DFT results

Cr3Si-type Mo$_{3}$Al, r²SCAN geometry by r²SCAN → ballistic conductance per area (across the (001) plane) 0.564 ×10¹⁵ S/m², ballistic conductance per area (across the (110) plane) 0.494 ×10¹⁵ S/m², ballistic conductance per area (across the (111) plane) 0.504 ×10¹⁵ S/m²